[DFT (LDA)] PdAg2 (P-3m1) (remark: doubtful): average band velocity magnitude at E_F = 8.056 10⁵ m/s
[DFT-HSE06] CuP (Cmcm), using the RuP cell parameters (remark: doubtful): average band velocity magnitude at E_F = 7.861 10⁵ m/s
[DFT-r2SCAN] AgMgSn (I4mm), using the AgInSn cell parameters (remark: doubtful): average band velocity magnitude at E_F = 10.40 10⁵ m/s
[WC] ordered LaTe0.5S0.5 (R3m): average band velocity magnitude at E_F = 2.872 10⁵ m/s
[DFT-PBEsol] CsCl-type RhMg (Pm-3m): average band velocity magnitude at E_F = 5.430 10⁵ m/s, shear modulus (VRH average) = 64.31 GPa, E_Hill = 165.6 GPa, C11 = 188.4 GPa, C12 = 100.2 GPa, C44 = 82.87 GPa
[SCAN] WC (Fm-3m), on the lattice of TiC (remark: doubtful): average band velocity magnitude at E_F = 7.970 10⁵ m/s
[HSEsol] Ca2PdIn (P4/mmm) (remark: doubtful): average band velocity magnitude at E_F = 7.484 10⁵ m/s
[WC] AgGa2Ge (P4/mmm), on the lattice of MgGa2Ge (remark: doubtful): average band velocity magnitude at E_F = 11.57 10⁵ m/s
[DFT-PBEsol] HfNb2Au (P4/mmm) (remark: doubtful): average band velocity magnitude at E_F = 3.036 10⁵ m/s
[AM05] AgIn (P4/nmm) (remark: doubtful): average band velocity magnitude at E_F = 10.37 10⁵ m/s
[MS-B86bl] Cu2IrAg (P4/mmm) (remark: doubtful): average band velocity magnitude at E_F = 4.745 10⁵ m/s
[DFT-HSE06] SrLa (P-3m1), on the lattice of CaLa (remark: doubtful): average band velocity magnitude at E_F = 2.843 10⁵ m/s
[DFT-HSE06] RuCu3 (Cmmm) (remark: doubtful): average band velocity magnitude at E_F = 8.778 10⁵ m/s
[WC] ordered PtGe0.5Si0.5 (Cm), using the Sn2GeSi cell parameters (remark: doubtful): average band velocity magnitude at E_F = 6.826 10⁵ m/s
[TM] MgYAuGa (F-43m), ε = +2% along [110], all other strain components zero: average band velocity magnitude at E_F = 8.147 10⁵ m/s
[mBEEF] AuZn (P-6m2), using the AuAl cell parameters (remark: doubtful): average band velocity magnitude at E_F = 9.656 10⁵ m/s